MgTi3Ni4 (space group R-3m) by r2SCAN -> wavelength (dip in reflectance) 660 nm, reflectance (dip in reflectance) 40 %
GePrSc (space group I4/mmm) by r2SCAN -> shear modulus 47.1 GPa, Young's modulus 115 GPa, Poisson ratio 0.22, density 5.66 g/cm³, hydrostatic bulk modulus 69.4 GPa, universal anisotropy index 0.23
KCeNbO5 (space group C2/c) by r2SCAN -> energy of formation -3.02 eV/atom
Pt2SrTiZn (space group I-4m2) by r2SCAN -> reflectance (450 nm) 52 %, reflectance (550 nm) 42 %, reflectance (633 nm) 49 %, reflectance (650 nm) 50 %